TaIr (Pnma) by DFT-PBEsol => formation enthalpy -0.55 eV per atom
C10H14MgN4O8 (P-1), +1.5% biaxial strain in the (001) plane, other dimensions held by SevenNet-l3i5+D3(BJ) (machine-learned potential) => strain energy 0.499 meV/atom, mean in-plane stress (negative in compression) 0.568 GPa
Mn₃CoNi₄ (P4/mmm), (001) in-plane biaxial strain of +1.5% by PBEsol+DMFT => calculated band-gap energy 0.00 eV
Y5LiIn4 (P4/mmm) by DFT-PBEsol => cell volume per atom 25.1 Å3/atom